Within rev-vdW-DF2, the reaction PH2* → PH* + H* on Al/Co-terminated CoAl(110) (remark: this method missed its lab check) is found to have an activation barrier from the adsorbed reactant of 0.27 eV.
Within B3LYP-D4/C-PCM with 12 explicit outer waters, aqueous [CoF(OH)(H2O)4]⁺ (octahedral, singlet) is found to have a mean bond length from Co to F of 1.868 Å, a mean bond length from Co to hydroxide of 1.881 Å, a mean bond length from Co to water of 1.935 Å, a number of hydrogen bonds donated to the outer waters of 8 and a number of hydrogen bonds accepted from the outer waters of 4.
B on C's site next to interstitial C in 4H-SiC (P63mc) (4H polytype, charge -1, Cs symmetry, atom: the defect's C, with 1 B and 3 Si as neighbours) was studied in DFT-r2SCAN, where its single-atom (Einstein) wavenumber (stiffest axis, with all other atoms held) equals 974 cm-1, its single-atom (Einstein) wavenumber (middle axis, with all other atoms held) equals 950 cm-1 and its single-atom (Einstein) wavenumber (softest axis, with all other atoms held) equals 596 cm-1.
the gas-phase reaction Si(CH3)3(OCH3) + SiF(OH)(OSiH3)2 → Si(CH3)3(OSiF(OSiH3)2) + CH3OH (second reactant: a molecular model of a silanol beside a fluoride; surface modeled: silica) was studied in ωB97M-V//ωB97X-D3(BJ) (remark: not checked against measurements), where its reaction enthalpy at 298 K equals -24.7 kJ/mol, its Gibbs energy of reaction at 100 °C and 1 bar equals -11.7 kJ/mol, its Gibbs energy of reaction at 200 °C and 1 bar equals -7.9 kJ/mol, its Gibbs energy of reaction at 300 °C and 1 bar equals -4.1 kJ/mol and its Gibbs energy of reaction at 400 °C and 1 bar equals -0.1 kJ/mol.
Within ωB97M-V//ωB97X-D3(BJ), gaseous GeOCl2 (name: dichlorooxogermanium) is found to have a O 2p share of the extra electron's orbital in the relaxed anion of 26 %, a Cl 3p share of the extra electron's orbital in the relaxed anion of 25 %, a Ge 4s share of the extra electron's orbital in the relaxed anion of 25 %, a Ge 4p share of the extra electron's orbital in the relaxed anion of 18 %, a share of the extra electron's orbital in the relaxed anion that lies outside the free atoms' occupied shells of 5 % and a root-mean-square radius of the extra electron's orbital in the relaxed anion of 2.0 Å.
the reaction PhEt* → cyclo[C(CHCH3)CHCHCHCHCH]* + H* on Ru(0001) (PhEt: ethylbenzene) was studied in r²SCAN+rVV10//rev-vdW-DF2 (remark: not checked against measurements), where its reaction energy (each species adsorbed separately) equals -0.72 eV.
A Zn atom (bonded to 4 O; 3.54 Å from the defect) at interstitial H (charge -1; as H on metal; nearest metals Zn at 1.7 Å, In at 1.9 Å, Zn at 3.0 Å, Ga at 3.3 Å and Ga at 3.5 Å) in low-density amorphous InGaZnO4 (5.53 g/cm³) was studied in HSE06 on r²SCAN geometries (remark: such values missed their lab check; a learned potential made the glass; usually not the lowest form at this charge), where its quadrupole coupling C_Q of ⁶⁷Zn equals 44.2 MHz.
the reaction Rh(CH2CHCH2)(CO)2(g) + 2 N2O(g) → Rh(s) + CO2(g) + C2H2(g) + 2 CO(g) + 3/2 H2(g) + 2 N2(g) was studied in ωB97M(2) with measured sublimation enthalpies (remark: the same calculation in ωB97M-V missed its lab check), where its reaction enthalpy at 298 K equals -3.35 eV.
Within HSE06+D3(BJ)//r²SCAN+rVV10, Rh_6 adsorbed on TMS-functionalized α-cristobalite SiO2(101) (2.4 O-TMS and 2.4 OH groups per nm²) (adsorption only, no surface reaction) (remark: the same calculation in r2SCAN+rVV10 missed its lab check; may include a change of the surface itself; an atom lies within the surface; the flat form isn't level) is found to have an energy of the heaped or upright form less the flat-lying form of -2.46 eV.
Within r²SCAN ΔSCF on r²SCAN+rVV10 geometries, a surface Mo atom (bonded to 10 Mo, and to Cl of the adsorbate; 0.1 Å above the adsorbate-free surface's top heavy atom; one of 3 alike) beside intact adsorbed SiHCl3 on bare Mo(110) (coverage 0.89 per nm²) (remark: its lab check passed, but had no case like this; at best metastable, as a reacted form is lower) is found to have a core-level Mo 3d5/2 binding energy (from the Fermi level, calibrated to one measured line) of 227.73 eV, a core-level Mo 3d5/2 binding-energy shift (relative to the substrate's own line) of -0.17 eV, an initial-state part of the Mo 3d5/2 shift (relative to the substrate's own line) of -0.03 eV and a final-state (screening) part of the Mo 3d5/2 shift (relative to the substrate's own line) of -0.14 eV.
Within ωB97M-V/C-PCM//B3LYP-D4 with no outer waters and a literature proton hydration energy, the one-electron reduction of [Ru(OH)2(H2O)4]⁺ to [Ru(OH)2(H2O)4] in aqueous solution (remark: the same calculation in ωB97M-V/SMD missed its lab check) is found to have a standard reduction potential vs SHE of -0.51 V.
Within RPBE//rev-vdW-DF2, CH3CH2CH2 on (010)-oriented NiSi with a mixed Ni/Si terminating layer (crystal axes chosen so that b < a < c) (remark: the same calculation in rev-vdW-DF2 missed its lab check) is found to have a formation energy (against CH4(g) and H2(g)) of 1.92 eV.
the gas-phase reaction Ag(hfac)(vtms) → Ag(hfac) + SiMe3(vinyl) (hfac: hexafluoroacetylacetonato, vtms: vinyltrimethylsilane) was studied in a collision-limit estimate on r²SCAN-D4//PBE0-D3(BJ) (remark: not checked against measurements), where its log10 of an upper bound on the high-pressure rate constant in s⁻¹ (200 °C) equals 2.3, its log10 of an upper bound on the high-pressure rate constant in s⁻¹ (300 °C) equals 5.4 and its log10 of an upper bound on the high-pressure rate constant in s⁻¹ (400 °C) equals 7.5.
Pyridine adsorbed on clean TiN(100) (cell footprint 1.16 nm²) was studied in optB88-vdW//r²SCAN+rVV10 (remark: not checked against measurements), where its molecular adsorption energy (negative if bound) equals -1.07 eV.
a free-standing (11-20) film of 4 cation layers cut from hexagonal (P-3m1) La2O3 (indices defined for lattice constants 3.9, 3.9, 6.1 Å, nothing adsorbed) was studied in r²SCAN+rVV10 (remark: not checked against measurements), where its mean cation Bader charge in cation layer 1 (counted from the surface, mean of both faces) equals 2.03 e and its mean cation Bader charge in cation layer 2 (counted from the surface, mean of both faces) equals 2.09 e.
an antiparallel bilayer of ZrS2 on H-MoTe2 sliding from AbA BaC to AbA CbA stacking (stacking order: bottom → top, anions: uppercase, in-plane lattices: strained to match) was studied in r²SCAN+rVV10 (remark: not checked against measurements), where its lattice constant equals 3.602 Å, its biaxial strain of the H-MoTe2 layer equals 1.87 % and its biaxial strain of the ZrS2 layer equals -2.03 %.